| formula | symmetry | theory | remark | result |
|---|---|---|---|---|
| lead nickel fluoride (Pb₂NiF₆) | P-3 | LDA | doubtful | harmonic mean of the directional hole effective masses 6.052 m0 |
| lead mercury zinc sulfide (PbHg₂ZnS₄) | R3m | r²SCAN | - | harmonic mean of the directional hole effective masses 0.371 m0 |
| CuAuC₈N₆ | Cm | LDA | doubtful | harmonic mean of the directional hole effective masses 2.436 m0 |
| intermetallic LiTiPdAl | F-43m | BEEF-vdW | - | harmonic mean of the directional hole effective masses 1.160 m0; G_Hill 66.95 GPa; Hill-averaged Young's modulus 167.6 GPa; single-crystal elastic constant C11 158.9 GPa; single-crystal elastic constant C12 89.06 GPa |
| Mg₅O₂Te₃ | I-4m2 | r²SCAN | - | harmonic mean of the directional hole effective masses 0.553 m0 |
| CsNaLi4AsP | Pmm2 | r²SCAN | doubtful | harmonic mean of the directional hole effective masses 0.495 m0 |
| rubidium magnesium thallium fluoride (RbMgTlF₄) | I4mm | r²SCAN | - | harmonic mean of the directional hole effective masses 1.181 m0 |
| Li2CaPbBr6 | R3 | LDA | - | harmonic mean of the directional hole effective masses 1.620 m0 |
| sodium tin gallium fluoride (NaSnGaF₆) | P312 | mBEEF | - | harmonic mean of the directional hole effective masses 1.128 m0 |
| ordered Mg₀.₂₅Cd₀.₅Zn₀.₂₅Te | Pmm2 | r²SCAN | - | harmonic mean of the directional hole effective masses 0.287 m0 |
| Sn₂HgO₂Cl₂ | C2/m | r²SCAN | - | harmonic mean of the directional hole effective masses 1.167 m0; ω_max(Γ) of the simulation cell 510.8 1/cm |
| indium scandium zinc oxide (InScZnO₄) | R3m | LMBJ | - | harmonic mean of the directional hole effective masses 2.143 m0 |
| sodium calcium aluminum sulfide (NaCa₂AlS₄) | I-42m | r²SCAN | - | harmonic mean of the directional hole effective masses 2.163 m0 |
| Na₂N₃Br | P4/mbm | mBEEF | doubtful | harmonic mean of the directional hole effective masses 1.404 m0 |
| lead tin zinc selenide (Pb₂SnZnSe₄) | Pm | TASK | doubtful | harmonic mean of the directional hole effective masses 0.669 m0 |
| GaAlSb2 | Pmm2 | r²SCAN | - | harmonic mean of the directional hole effective masses 0.133 m0 |
| Na₂AuPO₄ | I-42m | r²SCAN | - | harmonic mean of the directional hole effective masses 1.609 m0 |
| Sr₃CaS₃O | Amm2 | r²SCAN | - | harmonic mean of the directional hole effective masses 0.822 m0; ω_max(Γ) of the simulation cell 320.8 1/cm; ΔE_mix vs. Cmmm Sr₃CaO₄ and Cmmm Sr₃CaS₄ 118.7 meV per atom |
| magnesium zinc sulfide (MgZn₂S₃) | P3m1 | rSCAN | - | harmonic mean of the directional hole effective masses 0.488 m0 |
| sodium beryllium arsenide (NaBe₄As₃) | P4/mmm | mBJ | - | harmonic mean of the directional hole effective masses 0.354 m0 |
| cesium sodium tantalum selenide (Cs₂NaTaSe₄) | I-42m | r²SCAN | - | harmonic mean of the directional hole effective masses 1.378 m0 |
| Na₂SiTeO₆ | R3 | M11-L | doubtful | harmonic mean of the directional hole effective masses 5.955 m0 |
| potassium sodium rhodium fluoride (K₂NaRhF₆) | Fm-3m | PBEsol | doubtful | harmonic mean of the directional hole effective masses 6.018 m0 |
| ordered MgS₀.₆Te₀.₄ | Imm2 | PBEsol+D3(BJ) | - | harmonic mean of the directional hole effective masses 0.579 m0 |
| strontium lead oxide (Sr₆PbO₈) | Fm-3m | r²SCAN | - | harmonic mean of the directional hole effective masses 4.221 m0 |
| CaTlO₆I | P312 | AK13 | doubtful | harmonic mean of the directional hole effective masses 5.420 m0 |
| Ni4SnSiO8 | F-43m | AM05 | doubtful: the gap is so narrow that the bands may be inverted | harmonic mean of the directional hole effective masses 1.694 m0 |
| yttrium indium aluminum nitride (YInAl₂N₄) | I-4 | LDA | doubtful | harmonic mean of the directional hole effective masses 1.351 m0 |
| barium strontium bismuth iodide (BaSrBiI) | R3m | LDA | - | harmonic mean of the directional hole effective masses 0.368 m0 |
| ordered AgInTe₁.₅Se₀.₅ | C2 | r²SCAN+D3(BJ) | - | harmonic mean of the directional hole effective masses 0.160 m0; ΔE_mix vs. I-42d AgInTe₂ and I-42d AgInSe₂ 6.071 meV per atom |
| calcium rhenium oxide (CaRe₂O₈) | P-3m1 | LDA+U | doubtful: it relaxed to a cell whose proportions differ from the given one's by over 8% | harmonic mean of the directional hole effective masses 2.865 m0; G_Hill 21.57 GPa; Hill-averaged Young's modulus 55.81 GPa; single-crystal elastic constant C11 112.2 GPa; single-crystal elastic constant C12 41.33 GPa |
| KSbS₂ | P-3m1 | PBEsol | - | harmonic mean of the directional hole effective masses 0.920 m0; G_Hill 23.18 GPa; Hill-averaged Young's modulus 58.96 GPa; single-crystal elastic constant C11 76.43 GPa; single-crystal elastic constant C12 30.25 GPa |